oxygen vacancy with incorporated nitrogen near the interface between amorphous ZrO2 and the amorphous Al2O3 beneath it, a-Al2O3 side of interface 1, d = 0.1 Å by HISS (remark: one site in one model; a metastable level in HSE06; the defect moves or rebonds away from this site; includes a wider rearrangement of the stack; an unsure charge correction; its depth differs with its charge; the same calculation in HSE06 missed its lab check) → transition level above valence band of amorphous ZrO2 (+5/+4) 2.61 eV, transition level above valence band of amorphous ZrO2 (+4/+3) 2.65 eV
an O vacancy near the interface of amorphous ZrO2 on amorphous SiO2, 5.7 Å into the amorphous ZrO2 from interface 2, at a site bonded to 3 Zr by HSE06 (remark: one site in one model; this method missed its lab check) → transition level above valence band of amorphous ZrO2 (+1/0) 3.52 eV, transition level below conduction band of amorphous ZrO2 (+1/0) 1.55 eV, transition level above valence band of amorphous SiO2 (+1/0) 4.08 eV, transition level below conduction band of amorphous SiO2 (+1/0) 3.40 eV